Computed values

Crystal	Space group	Method	Result
Sr4Nb2O9	Immm	DFT (r2SCAN)	niobium 4d occupation number per atom 2.6; barycentre of the filled part of the Nb 4d band referenced to the valence band edge Ev -3.48 eV; oxygen 2p occupation number per atom 5.1; barycentre of the filled part of the O 2p band referenced to the valence band edge Ev -1.92 eV
Y3MgCu2	P4/mmm	DFT (r2SCAN)	yttrium 4d occupation number per atom 2.3; normalized first moment of the occupied Y 4d projected density of states about EF -1.71 eV; copper 3d occupation number per atom 9.7; normalized first moment of the occupied Cu 3d projected density of states about EF -3.16 eV
BaSn4Bi2	C2/m	r²SCAN+rVV10	barium 5p occupation number per atom 6.0; normalized first moment of the occupied Ba 5p projected density of states about EF -13.94 eV; tin 5s occupation number per atom 1.7; normalized first moment of the occupied Sn 5s projected density of states about EF -6.65 eV; tin 5p occupation number per atom 2.4; normalized first moment of the occupied Sn 5p projected density of states about EF -2.93 eV
La2MgAs2	P4/mbm	r²SCAN+rVV10	lanthanum 5d occupation number per atom 2.2; lanthanum 4f occupation number per atom 0.2; normalized first moment of the occupied La 4f projected density of states about EF -1.92 eV; arsenic 4s occupation number per atom 1.5; normalized first moment of the occupied As 4s projected density of states about EF -10.58 eV; arsenic 4p occupation number per atom 3.9
MnFe3	P63/mmc	DFT (r2SCAN)	manganese 3d occupation number per atom 5.5; normalized first moment of the occupied Mn 3d projected density of states about EF -3.51 eV; iron 3d occupation number per atom 6.8; normalized first moment of the occupied Fe 3d projected density of states about EF -2.43 eV
Ba2Pd5P4	Fmmm	DFT (r2SCAN)	barium 5p occupation number per atom 6.0; normalized first moment of the occupied Ba 5p projected density of states about EF -13.97 eV; palladium 4d occupation number per atom 9.2; normalized first moment of the occupied Pd 4d projected density of states about EF -3.57 eV; phosphorus 3p occupation number per atom 3.9; normalized first moment of the occupied P 3p projected density of states about EF -3.87 eV
YCuOTe	P4/nmm	DFT (r2SCAN)	yttrium 4d occupation number per atom 1.4; barycentre of the filled part of the Y 4d band referenced to the valence band edge Ev -4.78 eV; copper 3d occupation number per atom 9.9; barycentre of the filled part of the Cu 3d band referenced to the valence band edge Ev -2.52 eV; oxygen 2p occupation number per atom 4.9; barycentre of the filled part of the O 2p band referenced to the valence band edge Ev -4.66 eV
Fe2VO3(PO4)	Cm	r²SCAN+U	iron 3d occupation number per atom 6.1; barycentre of the filled part of the Fe 3d band referenced to the valence band edge Ev -3.66 eV; vanadium 3d occupation number per atom 2.9; barycentre of the filled part of the V 3d band referenced to the valence band edge Ev -5.28 eV; phosphorus 3p occupation number per atom 1.0; barycentre of the filled part of the P 3p band referenced to the valence band edge Ev -7.27 eV
C8H11Cl2CuN2	P-1	r²SCAN+rVV10	carbon 2p occupation number per atom 2.8; barycentre of the filled part of the C 2p band referenced to the valence band edge Ev -5.86 eV; chlorine 3p occupation number per atom 5.7; barycentre of the filled part of the Cl 3p band referenced to the valence band edge Ev -2.44 eV
CaFeGe	P4/nmm	DFT (r2SCAN)	iron 3d occupation number per atom 6.7; normalized first moment of the occupied Fe 3d projected density of states about EF -2.72 eV; germanium 4s occupation number per atom 1.6; normalized first moment of the occupied Ge 4s projected density of states about EF -8.71 eV; germanium 4p occupation number per atom 3.9; normalized first moment of the occupied Ge 4p projected density of states about EF -2.49 eV
LaNiPdGe2	P4/nmm	DFT (r2SCAN)	lanthanum 5d occupation number per atom 2.2; normalized first moment of the occupied La 5d projected density of states about EF -2.73 eV; lanthanum 4f occupation number per atom 0.2; normalized first moment of the occupied La 4f projected density of states about EF -1.98 eV; nickel 3d occupation number per atom 8.8; normalized first moment of the occupied Ni 3d projected density of states about EF -2.12 eV
La4Mg3In	R-3m	DFT (r2SCAN)	lanthanum 5d occupation number per atom 2.6; normalized first moment of the occupied La 5d projected density of states about EF -1.19 eV; lanthanum 4f occupation number per atom 0.1; normalized first moment of the occupied La 4f projected density of states about EF -0.71 eV; indium 5s occupation number per atom 1.2; normalized first moment of the occupied In 5s projected density of states about EF -5.34 eV